Compound & Case & Method & Remark & Result \\
\hline
the reaction cyclo[C(CH2CH3)(SiCl3)CHCHCHCH]* → (EtCp)* + SiCl3* on Ni-terminated δ-Ni2Si(100) (axes b < a < c) & - & harmonic transition-state theory on optB88-vdW//rev-vdW-DF2 & the same calculation in rev-vdW-DF2 missed its lab check on barriers; only an estimate, as no saddle converged & log10(k$_f$/s⁻¹) at 200 °C -3.3; log10(k$_f$/s⁻¹) at 300 °C -0.1; log10(k$_f$/s⁻¹) at 400 °C 2.1; base-10 logarithm of the per-site reverse rate constant in s⁻¹ at 300 °C and unit coverages -11.7; base-10 logarithm of the reactive sticking coefficient at 300 °C -2.4 \\
pre-reactive complex for gas-phase ligand exchange between InCl$_3$ and Al(CH$_3$)$_3$ to form In(CH$_3$)Cl$_2$ and Al(CH$_3$)$_2$Cl & spin singlet & ωB97X-D3(BJ) & - & Al-Cl bond distance (bond that forms during the reaction) 5.35 Å; Mayer bond order of the Al–Cl bond formed in the reaction 0.00 \\
aqueous-phase HF$_2$⁻ attack cleaving the Si–O linkage of a Si(OH)$_3$-OB(OH)$_2$ cluster representing borosilicate glass & with 3 extra explicit water molecules and 1 M etchant, via an associative route & ωB97M-V/SMD//B3LYP-D4 & this method missed its lab check & Gibbs free energy of association of the separated reactants into the reactant complex at 25 °C 5.2 kJ/mol; ΔG$_{TS1}$ relative to the sum of the isolated reactants (Si–F bond making, T = 25 °C) 30.5 kJ/mol; ΔG(INT1, adduct) at 25 °C relative to separated reactants 20.0 kJ/mol; ΔG(separated reactants → TS2) at 25 °C (H transfer) 34.2 kJ/mol; Gibbs energy ΔG of the 2nd intermediate (addition complex) relative to the infinitely separated reactants at 25 °C 24.5 kJ/mol; Gibbs energy ΔG of the Si–O bond-breaking transition state TS3 at 25 °C referenced to infinitely separated reactants 33.6 kJ/mol \\
intermediate in the aqueous cleavage of the Si-H bond of Si(SiH3)3-H (a cluster model of silicon) by water (helped by HF) & 3 further explicit waters, etchant at 1 mol/L, associative path; at this point: adduct & B3LYP-D4/C-PCM & - & length of the Si–H bond to the leaving group 1.676 Å; new-bond length d(Si–O) 1.866 Å; angle subtended at the central atom by the added group and the leaving group 177 ° \\